Computed values

Q: What does PBEsol on rescaled r²SCAN geometries give for P trapped at a vacancy in Mo [Im$\bar{3}$m] (nearest neighbors of P: 14 Mo) (remark: not checked against measurements)?
A: The interstitial P–vacancy binding energy without zero-point correction (positive = attractive) is 7.09 eV and the E$_b$(P–vacancy) for interstitial P (positive = bound, incl. r²SCAN ZPE) is 7.15 eV.

Task: estimate the r²SCAN+rVV10 on rescaled r²SCAN geometries result for P trapped at a vacancy of Sc in Al3Sc [Pm-3m] (P next to 8 Al and 1 Sc) (remark: not checked against measurements).
Answer: interstitial P–vacancy binding energy without zero-point correction (positive = attractive) 1.39 eV and E$_b$(P–vacancy) for interstitial P (positive = bound, incl. r²SCAN ZPE) 1.39 eV

Task: estimate the PBEsol on rescaled r²SCAN geometries result for P trapped at a vacancy of Si in TiSi$_2$ [Fddd] (P coordinated by 5 Ti and 9 Si) (remark: not checked against measurements; a lower, broken-up form of the interstitial isn't counted).
Answer: interstitial P–vacancy binding energy without zero-point correction (positive = attractive) 5.65 eV and E$_b$(P–vacancy) for interstitial P (positive = bound, incl. r²SCAN ZPE) 5.65 eV

Task: estimate the PBEsol on rescaled r²SCAN geometries result for P trapped at a vacancy of Ti in TiAl [P4/mmm] (P coordinated by 7 Ti and 5 Al, one Al displaced from its lattice site onto the Ti sublattice) (remark: not checked against measurements; run without spin, though r2SCAN would give the crystal moments).
Answer: interstitial P–vacancy binding energy without zero-point correction (positive = attractive) 3.31 eV and E$_b$(P–vacancy) for interstitial P (positive = bound, incl. r²SCAN ZPE) 3.36 eV

Q: What does PBEsol on rescaled r²SCAN geometries give for P trapped at a vacancy of Ni in NiAl [Pm$\bar{3}$m] (P coordinated by 8 Al and 6 Ni) (remark: not checked against measurements)?
A: The interstitial P–vacancy binding energy without zero-point correction (positive = attractive) is 3.03 eV and the E$_b$(P–vacancy) for interstitial P (positive = bound, incl. r²SCAN ZPE) is 3.06 eV.

Task: estimate the r2SCAN result for P trapped at a vacancy in Rh [Fm$\bar{3}$m] (nearest neighbors of P: 12 Rh) (remark: not checked against measurements).
Answer: interstitial P–vacancy binding energy without zero-point correction (positive = attractive) 2.86 eV

Task: estimate the PBEsol on rescaled r²SCAN geometries result for P trapped at a vacancy of Ru in RuAl [Pm-3m] (P next to 7 Ru and 4 Al, one Al atom moved from its own site to a site of Ru) (remark: not checked against measurements).
Answer: interstitial P–vacancy binding energy without zero-point correction (positive = attractive) 4.87 eV and E$_b$(P–vacancy) for interstitial P (positive = bound, incl. r²SCAN ZPE) 4.91 eV